DFT results

LAK with a full core hole on r2SCAN geometries gives an O atom (neighbours Ga at 1.84 Å (which has 4 O), Ga at 1.97 Å (5 O), In at 2.15 Å (6 O)) in amorphous InGaZnO4 (cooled at 3 K/ps) (defect-free, quenched sample 8, 1 eV broadening, energy scale calibrated to ZnO's measured peak) (remark: such values missed their lab check; a learned potential made the glass) an O K-edge absorption onset at a cross section of 0.25 Mb of 532.02 eV, an O K-edge XAS centroid (528–548 eV) of 538.81 eV, a position of the 1st of 4 absorption peaks at the O K edge of 534.3 eV, an E_peak (O K-edge XAS, 2nd of 4 peaks) of 537.0 eV, an O K-edge XANES peak position (peak 3 of 4) of 539.5 eV and a photon energy of the 4th of 4 absorption maxima at the oxygen K edge of 543.8 eV. r2SCAN with a full core hole gives an O atom (neighbours Ga at 1.87 Å (which has 5 O), In at 2.11 Å (6 O), In at 2.12 Å (6 O)) in amorphous multicomponent oxide with In, Ga and Zn cations in a mole ratio of 3:2:1 (defect-free, quenched sample 7, 1 eV broadening, energy scale calibrated to ZnO's measured peak) (remark: such values missed their lab check; a learned potential made the glass) an O K-edge absorption onset at a cross section of 0.25 Mb of 531.93 eV, an O K-edge XAS centroid (528–548 eV) of 538.44 eV, a position of the 1st of 2 absorption peaks at the O K edge of 534.3 eV and an E_peak (O K-edge XAS, 2nd of 2 peaks) of 538.3 eV. LAK with a full core hole on r2SCAN geometries predicts that an O atom (neighbours Ga at 1.83 Å (which has 4 O), In at 2.10 Å (5 O), In at 2.16 Å (5 O)) in amorphous multicomponent oxide with In, Ga and Zn cations in a mole ratio of 1:2:1 (defect-free, quenched sample 7, 1 eV broadening, energy scale calibrated to ZnO's measured peak) (remark: such values missed their lab check; a learned potential made the glass) has an O K-edge absorption onset at a cross section of 0.25 Mb of 531.92 eV, an O K-edge XAS centroid (528–548 eV) of 538.51 eV, a position of the 1st of 3 absorption peaks at the O K edge of 533.5 eV, an E_peak (O K-edge XAS, 2nd of 3 peaks) of 536.2 eV and an O K-edge XANES peak position (peak 3 of 3) of 545.7 eV.